Compound, Symmetry, Case, Theory, Remark, Result, experimental value
Hf7In, #65, 3 GPa, DFT (r2SCAN), -, V/N 21.4 Å³/atom, -
Ti4N3, #139, 7.5 GPa, DFT (r2SCAN), -, V/N 10.5 Å³/atom, -
C6H8Tl2O4, P-1, -, TM, -, electron effective mass m* 0.84 m₀, -
ScRhGe, P-62m, -0.8% uniaxial strain along [11-20], DFT (r2SCAN), -, average strain perpendicular to the loading direction 0.244 %, -
Pt3AgCu4, #25, -, DFT (r2SCAN), -, electronic density of states near the Fermi level (within about 0.2 eV) 0.451 states/eV per atom, -
C16H10HgN4O2, #2, 1 GPa, PBEsol+D3(BJ), -, theoretical E_gap 1.71 eV, -
NbW3S4Se4, #187, -, LAK, -, electronic density of states near the Fermi level (within about 0.4 eV) 0.200 states/eV per atom, -
C11H24Cl6In2Te2, #2, -, rVV10, -, bulk modulus 11 GPa, -
YGaF6, #225, -, hybrid DFT (HSE06), -, VRH Poisson's ratio 0.315; vL (polycrystal) 6.634 km s⁻¹; aggregate shear-wave velocity VS 3.449 km s⁻¹; ΘD (elastic) 449.0 K, -
CdSnSSe, #25, -, hybrid DFT (HSE06), -, theoretical E_gap 0.00 eV, -
TiZn7, #225, -, AM05, -, theoretical E_gap 0.00 eV, -
cubic perovskite BaMoO3, Pm-3m, -, DFT (r2SCAN), -, a-axis lattice constant 4.039 Å; density ρ 7.090 g/cm3; mean distance to the closest neighbouring atom 2.187 Å, "a = 4.04 Å (cubic perovskite), density = 7.079 g/cm³ (perovskite type, X-ray cell volume)"
C10H8Cl2CuI2N2, #2, -, DFT (r2SCAN), doubtful: the result may have an error that comes from the set-up or the analysis, electron effective mass m* 3.50 m₀, -
C6H10INPbS2, P-1, -, HSE06+D3, -, theoretical E_gap 3.82 eV, -
In3Y4BN8, #156, 2.5 GPa, LAK, -, theoretical minimum vertical band gap 0.728 eV, -
NbPt4SSe9, P3m1, -, rev-vdW-DF2, -, heat of formation -0.47 eV per atom, -